DFT results

With r²SCAN, we obtain for Ta2RuPt in Cmmm (on the lattice of V2RuPt) a mean distance to the nearest neighbour of 2.607 Å and a mean distance from the Ta site to its 12 nearest neighbours of 2.700 Å.
Calculations on hexagonal Ba2 Bi1 Li2 P1 in P-6m2 with HSE yield a formation energy of -0.98 eV per atom.
Calculations on Sc2Co3Al in P63/mmc with r²SCAN (remark: doubtful: a missing or small moment may come from starting with too little spin, or none) yield a density of 5.851 g/cm³, a mean distance to the nearest neighbour of 2.520 Å, a lattice constant a of 5.046 Å, a lattice constant c of 7.559 Å and a mean distance from the Al site to its 6 nearest neighbours of 2.428 Å.
Calculations on monoclinic Ga2 Sc1 Se6 Y3 in Cm ((100) biaxial strain, ε∥ = +1.6%, ε⊥ = 0) with r²SCAN yield a mean distance to the nearest neighbour of 2.837 Å, a shortest distance from Ga to its first shell of neighbours of 2.927 Å and a longest distance from Ga to its first shell of neighbours of 3.451 Å.
With BLYP, we obtain for tetragonal Fe1 Mn4 in I4/m (remark: doubtful: it includes the strain energy of another functional's geometry) a formation energy of 0.15 eV per atom.
With r²SCAN, we obtain for monoclinic Cd4 Hg1 S4 Te1 in Cm a formation energy of -0.63 eV per atom.
Calculations on NiAs-type IrSn in P63/mmc with sX-LDA yield a theoretical band gap of 0.00 eV.
Calculations on trigonal Fe3 Ni2 Pt1 in P3m1 with r²SCAN yield a density of states within about 0.2 eV of the Fermi level of 0.992 states/eV per atom, a spin polarisation near the Fermi level of -70.49 %, a largest spin moment on one atom of 3.008 μB and an orbital moment of the most magnetic element of 0.051 μB.
Calculations on trigonal Ag1 Co4 W3 in P3m1 with GGA-PBEsol yield a magnetic moment of 0.50 μB per atom.
With PET-OMat-S (machine-learned potential), we obtain for orthorhombic Cd3 Hg1 S3 Se1 in Amm2 (remark: without LO-TO splitting) a highest zone-center phonon of 265 cm⁻¹.
With r²SCAN, we obtain for tetragonal Fe3 Pd3 Pt2 in P-4m2 (using the Fe3Pt2Ni3 cell parameters) a mean distance to the nearest neighbour of 2.586 Å and a mean distance from the Pd site to its 12 nearest neighbours of 2.608 Å.
Calculations on CrMnCo4Al2 in R-3m with PET-OMat-S (machine-learned potential) (remark: without LO-TO splitting) yield a highest zone-center phonon of 350 cm⁻¹.
With GGA-PBEsol, we obtain for tetragonal O6 Sn2 W1 in P42/mnm a refractive index at 589 nm of 1.008, a refractive index at 193 nm of 1.724 and an extinction coefficient at 193 nm of 1.020.
Calculations on tetragonal Ag2 Li1 Se4 Ta1 in I-4 ([100] axis strained uniaxially by -4.5%) with SG4 yield a volume of 24.9 Å³ per atom.
Calculations on monoclinic Ga4 In1 N2 P2 Sb1 in Cm (at 2.5 GPa) with r²SCAN yield a density of states within about 0.2 eV of the Fermi level of 0.104 states/eV per atom.
Calculations on pyrite-type SnO2 in Pa-3 (+1.12% shear strain between [110] and [001]) with r²SCAN yield an electron effective mass of 0.17 electron masses. Experiment gives unstrained SnO2 (P42/mnm) an electron mass of 0.3 m_e (density-of-states).